niobium monoxide deposited on zinc oxide (0001)
functional: r²SCAN
energy per unit interface area: -3.98 J/m²

NbZn<sub>3</sub> deposited on 3C-SiC(001)
functional: r²SCAN
energy per unit interface area: 2.31 J/m²